Simulation summary

compound & system & functional & remark & In 1s BE shift (initial state only) vs. mean In BE of the defect-free film [eV] & In 1s binding energy shift without final-state effects, relative to the same atom in the absence of the defect [eV] \\
\hline
amorphous phase of InGaZnO4 (270 K/ps quench) & In atom (bonded to 5 O; to 6 O without the defect; 2.64 Å from the defect) at interstitial H (charge -1; as H on metal; nearest metals Ga at 1.5 Å, Zn at 2.5 Å, In at 2.6 Å, Zn at 2.9 Å and In at 3.3 Å) & DFT-r2SCAN & not checked against measurements; a learned potential made the glass; usually not the lowest form at this charge; without the cell's charged background, about 0.2 eV higher per unit of positive charge; with the core hole its sign may differ & 0.03 & 0.07 \\